First-principles data

formula & space group & system & functional & remark & theoretical energy gap [eV] & experiment \\
\hline
Ag2GeSSe2 & No. 36 & - & DFT (PBEsol) & - & 0.00 & - \\
MgCd3S3Se & No. 69 & - & DFT (PBEsol) & - & 0.00 & - \\
tungsten bronze K2LaNb5O15 & - & -3.6% biaxial strain in the (001) plane & hybrid DFT (HSE06) & - & 3.29 & - \\
PbS & P63mc & +2% biaxial strain in the (0001) plane & hybrid DFT (HSE06) & - & 0.70 & PbS (phase not stated): band gap = 0.4 eV (298 K, depends on assumed effective masses, p-n junction measurements) \\
K4Cd4As2BiSb & No. 107 & on the lattice of K4Mg4As2BiSb & r2SCANh & - & 0.85 & - \\
gallium(III) selenide (Ga2Se3) & No. 169 & +0.5% biaxial strain in the (10-10) plane & hybrid DFT (HSE06) & - & 1.94 & unstrained Ga2Se3 (phase not stated): band gap = 2.0 eV \\
MgCoSn & No. 129 & - & PBEsol+DMFT & - & 0.00 & - \\
MnCu4Hg5 & No. 123 & - & DFT (PBEsol) & - & 0.00 & - \\
MoFeIrGe & No. 216 & - & OFR2 & not the ground state & 0.00 & - \\
ZnSn3O4 & No. 99 & - & hybrid DFT (HSE06) & - & 0.99 & - \\
W3In & No. 123 & - & r2SCAN+SOC & - & 0.00 & - \\
ZnWO4 & P2/c & - & HSE12 & - & 4.92 & - \\
AlB4N5 & No. 82 & - & TPSS & - & 3.96 & - \\
carbon ditelluride (CTe2) & No. 72 & started as Ibam & rVV10 & doubtful: the gap is so narrow that the bands may be crossed or inverted & 0.02 & - \\
C2H8N2 & No. 14 & - & DD-RSH-CAM & - & 8.21 & - \\
Ti2FePd9 & No. 123 & +3% shear strain between [001] and [100] & DFT (r2SCAN) & - & 0.00 & - \\
C22H8S6 & No. 2 & - & HSE06+D3 & - & 1.57 & - \\
Zr4N3 & No. 160 & - & LAK & - & 0.00 & - \\
W2MoCo2Ni7 & No. 12 & -3% biaxial strain in the (010) plane & HSE12s & - & 0.00 & - \\
K2ZrF6 & P-62m & - & hybrid DFT (HSE06) & - & 8.97 & - \\
LaBiO4 & C2/c & - & hybrid DFT (HSE06) & - & 2.63 & - \\
ordered PbS0.5Te0.5 & No. 70 & I-4m2 order & hybrid DFT (HSE06) & - & 0.77 & - \\
Cu2HgSiSeTe3 & No. 8 & +3% biaxial strain in the (100) plane & HSE03 & - & 0.40 & - \\
In2HfSiO7 & No. 8 & +1.6% uniaxial strain along [001] & hybrid DFT (HSE06) & - & 4.49 & - \\
Ni9GeSb2 & No. 123 & - & PBEsol+DMFT & - & 0.00 & - \\
ordered Ga0.4Sc0.6N & No. 12 & on the lattice of Ga2Al3N5 & DFT (LDA) & - & 0.71 & - \\
Ga5N2PAs2 & No. 160 & -0.8% biaxial strain in the (0001) plane & DFT (r2SCAN) & - & 0.00 & - \\
Cu3AsSe4 & No. 215 & - & HSEsol & - & 0.00 & Cu3AsSe4 (I-42m): band gap = 0.88 eV (298 K) \\
CH7Ga3O & No. 2 & -2.4% biaxial strain in the (010) plane & PBEsol+D3(BJ) & - & 2.58 & - \\
sodium chloride (NaCl) & No. 160 & - & DD-r2SCANH & - & 8.78 & NaCl (Fm-3m): band gap = 8.97 eV \\
BaZrPd2Sb2 & No. 164 & - & DFT (r2SCAN) & - & 0.00 & - \\
ZnGeIn2O5 & P3m1 & - & TASK & - & 1.37 & - \\